bare Cu(111) versus methylated amorphous SiO2 (a model of SiOCH), with 2.8 Si-CH3 and 1.4 OH per nm², initial uptake of HfCl4 after the inhibitor bis(dimethylamino)dimethylsilane (100 Pa; a full layer wherever it stays), precursor at 10 Pa by transition-state theory on rev-vdW-DF2//r2SCAN+rVV10 (no better than guessing on published processes) (remark: this method missed its lab check on sticking probabilities; first steps on ideal surfaces, not a film's selectivity; one patch of a glass that a learned potential made; the limits are for a further step that takes 1 s or no time; the slab may have a lower form; this approach missed its lab check on selectivity) -> lower bound on log10(r_uptake on Cu(111) / r_uptake on SiOCH) at 150 °C -1.8, lower bound on log10(r_uptake on Cu(111) / r_uptake on SiOCH) at 250 °C -3.8, lower bound on log10(r_uptake on Cu(111) / r_uptake on SiOCH) at 350 °C -5.1, upper limit of log10 of the uptake rate on Cu(111) over that on SiOCH at 150 °C 7.0, upper limit of log10 of the uptake rate on Cu(111) over that on SiOCH at 250 °C 6.4, upper limit of log10 of the uptake rate on Cu(111) over that on SiOCH at 350 °C 5.9